{"compound": "YbFeGe", "space_group": "C2/m", "system": "(010) face, film thickness 4.1 Å", "method": "DFT-PBEsol", "nearest-neighbor distance averaged over all atoms [angstrom]": 2.420, "extent of the slab's atomic coordinates along the surface normal [angstrom]": 2.307, "shortest interatomic distance d_min [angstrom]": 2.203}
{"compound": "Nb6Ru7", "space_group": "R-3m", "system": "(10-11) face, film thickness 13.1 Å", "method": "DFT-r2SCAN", "nearest-neighbor distance averaged over all atoms [angstrom]": 2.577, "extent of the slab's atomic coordinates along the surface normal [angstrom]": 12.56, "shortest interatomic distance d_min [angstrom]": 2.429}
{"compound": "Ti3Nb2C2N3", "space_group": "I4/mmm", "system": "(001) face, film thickness 10.8 Å", "method": "DFT-r2SCAN", "nearest-neighbor distance averaged over all atoms [angstrom]": 2.132, "extent of the slab's atomic coordinates along the surface normal [angstrom]": 8.775, "shortest interatomic distance d_min [angstrom]": 2.069}
{"compound": "Sc8AgGa2", "space_group": "C2/m", "system": "(110) face, film thickness 13.3 Å", "method": "DFT-PBEsol", "nearest-neighbor distance averaged over all atoms [angstrom]": 2.802, "extent of the slab's atomic coordinates along the surface normal [angstrom]": 13.08, "shortest interatomic distance d_min [angstrom]": 2.696}